| formula | case | method | remark | thermodynamic charge-state transition energy (+2/0) measured from the valence band top of 4H-SiC [eV] |
|---|---|---|---|---|
| regular C-C bond + 2 H, SiO2 on polar 4H-SiC faces, model 4 | 1.1 Å into the 4H-SiC from interface 1, the Si face, (0001), of 4H-SiC against SiO2 | DFT (r2SCAN) | one site in one model; the passivant doesn't stay bonded at the defect; its depth differs with its charge; the same calculation in HSE06 missed its lab check | 0.04 |